compound  system  method  intrinsic atomic orbital charge on V [e]  intrinsic atomic orbital charge on the oxalate ligand [e]  mean intrinsic atomic orbital charge per water ligand [e]  intrinsic atomic orbital charge on the most positive H [e]  spin population on V
[V(C2O4)(H2O)4]⁺ cation in water  octahedral, triplet, ligand bound by 2 carboxyl O; ligand, in any protonation state: oxalate  ωB97M-V/SMD//B3LYP-D4 with no outer waters  1.52  -1.34  0.20  0.454  1.97